amorphous Ta2O5 with 4.7 OH per nm², carrying the product of Ru(PhEt)(Et-chd) → RuC8H12* + C8H10* (and then C8H10 leaves to the gas), reaction Ru(Et-chd)* + H2 → Ru(H2)* + Et-chd (with the co-reactant's H-H bond parted), cell footprint 1.27 nm², gas pressure set to 10 Pa by transition-state theory on HSE06-D3(BJ)//r²SCAN+rVV10 (remark: not checked against measurements; a barrierless path may exist; a higher saddle may lie on the way; a lower path may exist; one patch of a glass that a learned potential made; the precursor's own reaction is doubtful; the slab has a lower form) => log10 of the reaction probability per surface collision at 250 °C -12.6
bare Ru(0001) surface, reaction [C6H6N]* + Si(OH)(OtBu)3 → OH* + [C6H6N]Si(OtBu)3* (Si(OH)(OtBu)3 = tris(tert-butoxy)(hydroxy)silane) at a full inhibitor layer of aniline (bound by aniline → C6H6N* + ½ H2; 1.9 per nm²), 1.57 nm² of surface per supercell by r²SCAN+rVV10 (remark: an unconfirmed saddle) => reacting Si-N distance at the transition state 1.82 angstrom, reacting Si-O distance at the transition state 2.31 angstrom, reacting O-Ru distance at the transition state 2.11 angstrom
OH-terminated disordered RuO2 layer on Ru(0001) at 3.8 OH/nm², modelling native ruthenium oxide, tricarbonyl(trimethylenemethane)ruthenium adsorbed on a full inhibitor layer of 3-hexyne (bound by hexyne → C6H10*; 0.6 per nm²), cell footprint 1.57 nm², gas pressure set to 10 Pa by transition-state theory on rev-vdW-DF2//r²SCAN+rVV10 (remark: not checked against measurements; its electronic state is in doubt; one patch of a glass that a learned potential made; with estimated vibrations) => log10 of the equilibrium site occupancy (fraction of sites) by the intact molecule at 250 °C, neglecting reactions -7.0
amorphous SiO2 with 4.1 OH per nm², reaction O-H* + Ru(EtCp)2 → O-Ru(EtCp)* + EtCpH (Ru(EtCp)2 = bis(ethylcyclopentadienyl)ruthenium) at a full inhibitor layer of (diethylamino)trimethylsilane (bound by SiMe3(NEt2) + H* → SiC3H9* + C4H11N; 2.8 per nm²), less one molecule per cell,, 1.45 nm² cell, gas at 10 Pa by transition-state theory on HSE06-D3(BJ)//r²SCAN+rVV10 (remark: not checked against measurements; one patch of a glass that a learned potential made; the slab has a lower form; with estimated vibrations) => log10 of the first-order rate constant for desorption of the gaseous product in s⁻¹ at 250 °C 12.1
clean (100)-oriented TiN surface, reaction [CH3O]* + Mo(CO)6 → [CH3O]Mo(CO)5* + CO at a full inhibitor layer of trimethoxy(propyl)silane (bound by Si(nPr)(OMe)3 → SiC5H13O2* + CH3O*; 1.7 per nm²), 1.78 nm² of surface per supercell by optB88-vdW//r²SCAN+rVV10 (remark: not checked against measurements; an unconfirmed saddle) => transition-state energy referenced to the reactants at infinite separation 0.43 eV, energy barrier with respect to the adsorbed state 1.14 eV
bare amorphous HfO2, reaction [C6H6N]* + Ru(tmm)(CO)3 → [C6H6N]Ru(tmm)(CO)2* + CO (Ru(tmm)(CO)3 = tricarbonyl(trimethylenemethane)ruthenium) at a full inhibitor layer of aniline (bound by aniline → C6H6N* + H*; 1.7 per nm²), less one molecule per cell,, 1.19 nm² cell by r²SCAN+rVV10 (remark: not checked against measurements; one patch of a glass that a learned potential made; the reference layer relaxed to a lower form) => ΔE_rxn (separated reactants → adsorbed products) -0.16 eV, reaction energy between isolated reactants and isolated products 0.07 eV
bare W(110) surface, reaction [C6H12BO2]* + MoCl5 → Cl* + [C6H12BO2]MoCl4* at a full inhibitor layer of pinacolborane (bound by HBpin → BC6H12O2* + ½ H2; 2.7 per nm²), 1.48 nm² of surface per supercell by r²SCAN+rVV10 (remark: not checked against measurements; the top may be a constrained point on the way into the layer; the top may be too high) => transition-state energy referenced to the reactants at infinite separation -0.10 eV
bare Mo(110) vs. monoclinic ZrO2(-111) hydroxylated to 4.5 nm⁻² bridging OH, initial uptake of bis(acetylacetonato)dioxomolybdenum with no inhibitor, precursor partial pressure 10 Pa by transition-state theory on optB88-vdW//r²SCAN+rVV10 (no better than guessing on published processes) (remark: r2SCAN+rVV10 missed its lab check on sticking probabilities; first steps on ideal surfaces, not a film's selectivity; this approach missed its lab check on selectivity; uptake on Mo(110) may be too high) => orders of magnitude by which uptake on Mo(110) is faster than on ZrO2 at 150 °C 0.0, orders of magnitude by which uptake on Mo(110) is faster than on ZrO2 at 250 °C 0.0, orders of magnitude by which uptake on Mo(110) is faster than on ZrO2 at 350 °C 0.0